DFT results

According to GGA-PBE, the (100) surface of TaMo (space group Cmmm) (11.2 Å film) has an E_vac − EF of 3.85 eV.
At the GGA-PBEsol level, the (100) surface of Ni₃Fe (space group Pmmn, #59) (6.0 Å thick) shows an E_vac − EF of 5.15 eV.
According to GGA-PBE, the (0001) surface of β-Sn₃N₄ (5.2 Å thick) has an E_vac − EF of 5.79 eV.
According to GGA-PBEsol, the (001) surface of HfMoSi (space group Pnma, #62) (16.3 Å thick) has an E_vac − EF of 4.34 eV.
At the DFT-LDA level, the (11-20) surface of FePd (space group R-3m) (6.8 Å film) shows an E_vac − EF of 4.47 eV.
According to GGA-PBE, the (001) surface of CrB-type SrSi (space group Cmcm) (4.1 Å film) has an E_vac − EF of 2.43 eV.
According to GGA-PBEsol, the (110) surface of LiRuGa₂ (space group Fm3̄m, #225) (8.6 Å thick) has an E_vac − EF of 4.33 eV.
At the GGA-PBEsol level, the (100) surface of NaZn2Ga2 (space group I4/mmm) (5.9 Å film) shows an E_vac − EF of 3.27 eV.
At the GGA-PBE level, the (101̄0) surface of Y₂In (space group P6₃/mmc, #194) (18.5 Å thick) shows an E_vac − EF of 2.99 eV.
According to GGA-PBE, the (110) surface of ordered Zr₀.₅Ti₀.₅N (space group P4/mmm, #123) (6.6 Å thick) has an E_vac − EF of 2.39 eV.
According to GGA-PBEsol, the (101̄0) surface of TaNb₂C₃ (space group P3̄m1, #164) (8.2 Å thick) has an E_vac − EF of 4.13 eV.
At the GGA-PBE level, a (010) film of BaSrMg2 (about 8 Å thick (on the ordered crystal's own axes), with La for the outermost Ba) shows an E_vac − EF of 2.51 eV.
At the GGA-PBEsol level, the (100) surface of ScVAlAs (space group Pmn2₁, #31) (3.7 Å thick) shows an E_vac − EF of 4.09 eV.
At the GGA-PBEsol level, the (001) surface of MoCo2B4 (space group Immm) (6.2 Å film) shows an E_vac − EF of 5.16 eV.
According to DFT-LDA, the (112̄0) surface of AuAsTe₂ (space group P3m1, #156) (9.4 Å thick) has an E_vac − EF of 4.74 eV.
According to GGA-PBEsol, the (110) surface of WMo2 (space group I4/mmm) (4.4 Å film) has an E_vac − EF of 4.54 eV.
At the GGA-PBE level, the (001) surface of WMo₂Si₆ (space group C222, #21) (6.6 Å thick) shows an E_vac − EF of 4.38 eV.
At the GGA-PBE level, the (112̄0) surface of CoNiSi₄ (space group R3̄m, #166) (3.7 Å thick) shows an E_vac − EF of 4.77 eV.
According to r²SCAN, the (010) surface of TaWGe₂Si₂ (space group Amm2, #38) (9.3 Å thick) has an E_vac − EF of 4.25 eV.
At the r²SCAN level, the (110) surface of L10 IrV (9.6 Å thick) shows an E_vac − EF of 4.77 eV.
According to GGA-PBEsol, the (110) surface of TiGeSi (space group Fdd2, #43) (8.5 Å thick) has an E_vac − EF of 4.27 eV.
At the GGA-PBEsol level, the point defect P_{O} (site 1 of 3) in a sheet of MoO₃ (16.7% P doping) (remark: doubtful) shows an E_vac − EF of 7.23 eV.
At the GGA-PBEsol level, the (110) surface of WGeSi (space group I4mm, #107) (11.5 Å thick) shows an E_vac − EF of 4.41 eV.
According to GGA-PBE, the (001) surface of δ′-Ti₂N (11.0 Å thick) has an E_vac − EF of 3.50 eV.
At the DFT-LDA level, the (101̄0) surface of Ta₂Nb₂BC (space group P3̄m1, #164) (8.1 Å thick) shows an E_vac − EF of 3.67 eV.
At the DFT-LDA level, the (100) surface of Zr2Si3Ge (space group C2) (6.7 Å film) shows an E_vac − EF of 4.30 eV.
At the GGA-PBEsol level, the (010) surface of CaHfPt₂ (space group Amm2, #38) (5.1 Å thick) shows an E_vac − EF of 3.31 eV.
According to GGA-PBE, a sheet of NbO₂ has an E_vac − EF of 7.01 eV.
According to GGA-PBE, the (010) surface of HfTiSi2 (space group P21/m) (7.4 Å film) has an E_vac − EF of 3.78 eV.
At the r²SCAN level, the (100) surface of OsS₂ (space group Pnnm, #58) (13.5 Å thick) shows an E_vac − EF of 4.93 eV.
At the r²SCAN level, the (110) surface of SrZn₂Ag (space group P4/mmm, #123) (7.3 Å thick) shows an E_vac − EF of 3.01 eV.
According to optB86b-vdW, a (001) film of CoAl (about 12 Å thick (on the ordered crystal's own axes)) has an E_vac − EF of 4.52 eV.